Computed values

[DFT-HSE06] Ti3VC2P2 (P3m1), neutral P on the C site (P_C) (next to 3 Ti and 3 V), 32-atom supercell, elemental reference states (remark: doubtful: it includes the strain energy of another functional's geometry): formation energy = 0.08 eV
[DFT-HSE06] CsTi5Se8 (C2/m), substitutional Br on the Se site (Br_Se) (site 3 of 4), 1-in-16 replacement: average DOS within approximately ±0.4 eV of the Fermi level = 0.333 states/eV per atom
[DFT-r2SCAN] IrCuZnGa, (100)-oriented film, approx. thickness 10 Å, Li instead of the outermost Cu: workfunction = 4.18 eV
[PET-MAD-S 1.6 (machine-learned potential)] In10Sn4Bi (I4/m), (100) surface plane, thickness t = 11.2 Å: surface energy = 0.36 J m-2
[DFT-HSE06] RhGeTe (Pbca), (100) surface, 9.5 Å film: electron affinity = 4.70 eV
[PET-OMAD-S (machine-learned potential)] Ni2In3 (P-3m1), Ir substituting for In (6-fold site), 1 in 18: substitutional energy = 1.42 eV
[DFT (LDA)] V2CdBr6, neutral missing Br atom (Va_Br) (next to 3 V) in a sheet, calculated in a cell of 27 atoms (remark: not the ground state): calculated largest gap near E_F = 0.686 eV, calculated E_LUMO − E_HOMO = 0.686 eV
[DFT-PBEsol] CaO2, (001) film, about 14 Å thick: electron affinity = 2.08 eV
[DFT-r2SCAN] SrTaF7 (P21/m), (010) surface plane, thickness t = 14.4 Å: electron affinity = 3.69 eV
[DFT-r2SCAN] Ta4Ru (I4/m), (100) surface, 7.2 Å film: avg. NN distance r_NN = 2.668 Å, film thickness (nucleus to nucleus) = 6.298 Å, shortest interatomic distance = 2.625 Å
[DFT-PBEsol] double perovskite Ba2CdWO6 (Fm-3m), neutral missing O atom (V_O), 30-atom supercell, elemental reference states: formation energy = 4.17 eV
[DFT-HSE06] Ti5VRh6 (Immm), (001) surface, 18.1 Å film: workfunction = 4.38 eV